Simulation summary

| crystal | system | method | remark | result |
|---|---|---|---|---|
| bare Mo(110) | reaction MoO2(acac)2 → C10H13MoO6* + H* (by C-H scission; MoO2(acac)2 = bis(acetylacetonato)dioxomolybdenum), 1.54 nm² cell, gas at 10 Pa | transition-state theory on rev-vdW-DF2//r²SCAN+rVV10 | this method missed its lab check on sticking probabilities; other bonds change too | log10 of the reverse rate constant in s⁻¹ (250 °C) 5.0; log10 of the reaction probability per collision (250 °C) 0.0 |
| bare TiN(100) | reaction Hf(NMe2)4 → C8H23HfN4* + H* (by C-H scission, on the surface's metal atoms; Hf(NMe2)4 = tetrakis(dimethylamido)hafnium) at a full inhibitor layer of bis(dimethylamino)dimethylsilane (bound by SiMe2(NMe2)2 → SiC4H12N* + C2H6N*; 1.1 per nm²), less one molecule per cell,, 1.78 nm² cell, gas at 10 Pa | transition-state theory on optB88-vdW//r²SCAN+rVV10 | not checked against measurements; no path to this product was searched; with estimated vibrations | log10 of the reverse rate constant in s⁻¹ (250 °C) -3.4 |
| bare Ru(0001) | reaction [C2H3O2]* + AlMe3 → Me* + [C2H3O2]AlMe2* (AlMe3 = trimethylaluminium) at a full inhibitor layer of acetic acid (bound by AcOH → C2H3O2* + ½ H2; 7.6 per nm²), 1.57 nm² cell, gas at 10 Pa | transition-state theory on r²SCAN+rVV10 | not checked against measurements; a chelated product may be lower; with estimated vibrations | log10 of the reverse rate constant in s⁻¹ (250 °C) -1.5 |
| amorphous Al2O3 with 7.2 F per nm² | reaction HfCl4 → HfCl3* + Cl*, 1.11 nm² cell, gas at 10 Pa | transition-state theory on rev-vdW-DF2//r²SCAN+rVV10 | this method missed its lab check on sticking probabilities; an unconfirmed saddle; one patch of a glass that a learned potential made; the slab has a lower form; with estimated vibrations | log10 of the reverse rate constant in s⁻¹ (250 °C) 7.8 |
| clean (110) facet of W | reaction Si(nPr)(OMe)3 → C6H15O3Si* + H* (by C-H scission; Si(nPr)(OMe)3 = trimethoxy(propyl)silane), 1.13 nm² surface unit cell, gas-phase pressure of 10 Pa | transition-state theory on optB88-vdW//r²SCAN+rVV10 | r2SCAN+rVV10 missed its lab check on sticking probabilities; other bonds change too; with estimated vibrations | log10 of the reverse rate constant in s⁻¹ (250 °C) 0.3 |
| clean (111) facet of Cu | reaction HfCp(NMe2)3 → C11H22HfN3* + H* (by C-H scission; HfCp(NMe2)3 = (cyclopentadienyl)tris(dimethylamido)hafnium) at a full inhibitor layer of acetic acid (bound by AcOH → C2H3O2* + ½ H2; 6.7 per nm²), less one molecule per cell,, 1.48 nm² surface unit cell, gas-phase pressure of 10 Pa | transition-state theory on rev-vdW-DF2//r²SCAN+rVV10 | not checked against measurements; a product has no bond to the surface, and might desorb; an unconfirmed saddle; with estimated vibrations | log10 of the reverse rate constant in s⁻¹ (250 °C) 9.0 |
| amorphous HfO2 with 6.7 OH per nm² | reaction OH* + Hhfac → hfac* + H2O (Hhfac = hexafluoroacetylacetone (enol)), 1.19 nm² cell, gas at 10 Pa | transition-state theory on r²SCAN+rVV10 | this method missed its lab check on sticking probabilities; one patch of a glass that a learned potential made; other bonds change too; with estimated vibrations | log10 of the reverse rate constant in s⁻¹ (250 °C) 5.8 |
| methylated amorphous SiO2 (a model of SiOCH), with 2.8 Si-CH3 and 1.4 OH per nm², carrying the product of O-H* + Ru(C6H6)(chd) → O-Ru(C6H6)(chd·H)* | reaction Ru(C6H6)(chd·H)* + H2 → Ru(chd·H)(H2)* + C6H6 (with further changes of bonds), 1.45 nm² surface unit cell, gas-phase pressure of 10 Pa | transition-state theory on optB88-vdW//r²SCAN+rVV10 | not checked against measurements; a lower path may exist; one patch of a glass that a learned potential made; other bonds change too; the slab may have a lower form | log10 of the reverse rate constant in s⁻¹ (250 °C) 7.8 |
| amorphous Si3N4 with 4.3 NH2 and 4.3 NH per nm² | reaction C7H5O2* + H* → PhCOOH at a full inhibitor layer of benzoic acid (bound by PhCOOH + NH2* → C7H5O2* + NH3; 4.3 per nm²), 1.16 nm² cell | transition-state theory on r²SCAN+rVV10 | this method missed its lab check on layers' densities and losses; its edge-sharing tetrahedra may be unusually reactive; one patch of a glass that a learned potential made; other bonds change too; the saddle may be that of another motion; the slab has a lower form | log10 of the reverse rate constant in s⁻¹ (250 °C) 12.3 |
| bare C54-TiSi2(001) | reaction MoO2Cl2 → MoO2Cl* + Cl* at a full inhibitor layer of butanethiol (bound by BuSH → C4H9S* + H*; 5.1 per nm²), less one molecule per cell,, 1.57 nm² cell, gas at 10 Pa | transition-state theory on optB88-vdW//r²SCAN+rVV10 | not checked against measurements; from a constrained structure, not a true saddle; other bonds change too; the slab has a lower form; with estimated vibrations | log10 of the reverse rate constant in s⁻¹ (400 °C) 11.3 |